Simulation summary

When the (010) surface of Na5LiC6 (Imm2) (12.1 Å film) is calculated with PBEsol, the surface energy is 0.41 J/m2. When the (001) monoclinic FeAs4 surface (C2/c) (20.7 Å thick) is calculated with SevenNet-0 (machine-learned potential), the surface energy is 0.71 J/m2. When the (11-20) AlB2-type YSi2 surface (10.2 Å thick) is calculated with r2SCAN (remark: doubtful: it includes the strain energy of another functional's geometry), the surface energy is 0.61 J/m2. When the (001) CsGaS2-mC16 surface (8.3 Å thick) is calculated with PBE, the surface energy is 0.36 J/m2. When the (001) orthorhombic Ta2VC3 surface (Immm) (4.6 Å thick) is calculated with PBEsol, the surface energy is 3.93 J/m2. We ran r2SCAN on the (11-20) rhombohedral ordered CaSe0.5Te0.5 surface (R3m) (7.1 Å thick) and found that its surface energy is 0.43 J/m2. When the (100) orthorhombic NaBiS2 surface (Fdd2) (6.1 Å thick) is calculated with PBE, the surface energy is 0.55 J/m2. When the (100) surface of Sc3CoC4 (Immm) (6.8 Å film) is calculated with PW91 (remark: doubtful: it includes the strain energy of another functional's geometry), the surface energy is 2.36 J/m2. We ran PBE on the (10-10) anti-NiAs-type NbN surface (5.2 Å thick) and found that its surface energy is 2.12 J/m2. When the (010) orthorhombic Ti2HfCN2 surface (Imm2) (8.7 Å thick) is calculated with optB88-vdW (remark: doubtful: it includes the strain energy of another functional's geometry), the surface energy is 1.72 J/m2. When the (11-20) trigonal CaZn2P2 surface (P-3m1) (8.0 Å thick) is calculated with LAK (remark: doubtful: it includes the strain energy of another functional's geometry), the surface energy is 0.84 J/m2. We ran r2SCAN on the (11-20) hexagonal TiNbInC surface (P-6m2) (4.7 Å thick) (remark: doubtful: it includes the strain energy of another functional's geometry) and found that its surface energy is 2.22 J/m2. We ran r2SCAN on the (010) surface of LaPt2GeSi (Pmm2) (6.5 Å film) (remark: doubtful: it includes the strain energy of another functional's geometry) and found that its surface energy is 1.19 J/m2. We ran LDA on the (100) surface of YNi2Ge2 (I4/mmm) (4.1 Å film) (remark: doubtful: it includes the strain energy of another functional's geometry) and found that its surface energy is 1.76 J/m2. We ran PW91 on the (111) cubic SrF2 surface (13.5 Å thick) (remark: doubtful: it includes the strain energy of another functional's geometry) and found that its surface energy is 0.35 J/m2. When it is measured, the surface energy is 0.43 J/m² (single crystal, (111) face, cleavage). We ran PBEsol on the (100) surface of LaSi2TaO8 (I-4m2) (10.3 Å film) and found that its surface energy is 0.49 J/m2.